Computed values

Q³ α-cristobalite SiO₂(101) surface (4.9 SiOH nm⁻²), band of the skeletal bend at C bonded to three C and Hf (3 modes per cell) at the reacting site after the step O-H* + Hf(MeCp)2Me(OMe) → O-Hf(MeCp)2(OMe)* + CH4, 1.6 nm² cell | DFT (PBEsol) (remark: not checked against measurements; another conformer than in r2SCAN+rVV10; the product may have lower forms) | per-cell infrared absorption intensity for light polarized normal to the surface 0.5 km/mol
Si(100)-(2×1), with one H on each dimer atom, band of the bend of SiH bonded to three Si (2 modes per cell) at the reacting site before the step Si-H* + BCl3 → Si-BCl2* + HCl, 1.2 nm² cell | r2SCAN+rVV10 (remark: not checked against measurements) | per-cell infrared absorption intensity for light polarized normal to the surface 0.2 km/mol